DFT results

Crystal; Space group; System; Method; Remark; Static k value
rhombohedral ordered Ga0.75Al0.25P0.5As0.5; R3m; biaxially strained by +1% in the (11-20) plane; PBEsol; doubtful; 13.5
TlHgInCl6; P312; -; PBEsol; -; 11.5
cubic TaTlF6; Fm-3m; -; PBEsol; -; 5.7
monoclinic ordered MgS0.4Se0.2Te0.4; Cm; -; r²SCAN; -; 7.1
SrZrSO6; P312; +2.4% shear strain between [11-20] and [0001]; r²SCAN; -; 17.4
weberite-type La3TaO7; Cmcm; -2% uniaxial strain along [010]; r²SCAN; -; 48.4
tetragonal NaKO; P4/nmm; -; r²SCAN; -; 11.6
monoclinic ordered In0.5Al0.5P0.25As0.75; Cm; -; r²SCAN; doubtful; 11.7